Computed values

NaRb₅O₂Te (No. 123), V_Na[0] center, 36-atom cell, from the pure elements by r2SCAN+D3(BJ)-ATM → formation energy 2.39 eV
Ta₂VMn₃ intermetallic (No. 194) by PBEsol → theoretical band-gap energy 0.00 eV
Ti₅InGa₂ intermetallic (No. 140), V_Ga[0] center, 32-atom cell, from the pure elements by PET-OMat-S (machine-learned potential) → formation energy 2.57 eV
Ta₄Mn intermetallic (No. 87) by PBEsol → mean atomic volume 16.2 A^3/atom
potassium sodium nickel oxide KNa₂NiO₂ (No. 139) by r²SCAN → net magnetic moment μ 0.17 μB/atom
ScAlO3 perovskite (Pnma), Mo substituting for Al, 1 in 8 by PBEsol (remark: doubtful: two programs disagree under PBEsol) → maximum site-projected spin moment 1.587 Bohr magnetons
CsRb₃Ni₂Bi₄ intermetallic (No. 38) by r²SCAN → mean bond length at the Rb site for 2-fold coordination 3.456 angstrom
scandium titanium nitride Sc₃TiN₄ (No. 65), Ti_Sc[0] center (site 1 of 2), 32-atom cell, from the pure elements by HSE06 (remark: doubtful: it includes the strain energy of another functional's geometry) → formation energy 0.96 eV
TiZrHf₂AsS₇ (No. 1), middle pair by r2SCAN+D3(BJ) → a-axis lattice constant 7.205 angstrom, lattice parameter b 7.157 angstrom, lattice constant c 12.01 angstrom, closest separation of the As atom pair 3.852 angstrom
HfZrS2Te2, Bi substituting for Te (next to 2 Hf and 1 Zr) in a sheet, 25% Bi by HSE06 → theoretical HOMO-LUMO gap 0.000 eV
hafnium molybdenum tin selenide HfMoSn₃Se₁₀ (No. 8), isolated sheet, 2 layers by rev-vdW-DF2 → work function Φ 5.76 eV
CrPS₄ (chromium thiophosphate) (No. 12), isolated sheet, 1 layer by r2SCAN+rVV10 → energy of cleavage 0.28 J/m2